Within DFT-r2SCAN, Ca₃GaO (space group Pm3̄m) is found to have an a-axis length of 4.774 Å, a mass per unit volume of 3.144 g/cc and an average nearest-neighbor distance ⟨d_NN⟩ of 2.585 Å.
Within DFT-PBEsol, Mg2WO5 (space group Cmcm) is found to have a ΔE_f of -2.50 eV per atom.
ordered VI₁.₂₅Br₀.₇₅ (space group Cm) was studied in rVV10 (remark: not the ground state), where its volume per atom equals 30.1 Å3/atom.
Within vdW-DF2, Na₃Ag₂AuC₆ (space group C2/m) is found to have a m_h* (harmonic average over directions) of 1.051 m_e and a NaAgC₂–NaAuC₂ mixing energy (P4/mmm endmembers as reference) of -2.633 meV/atom.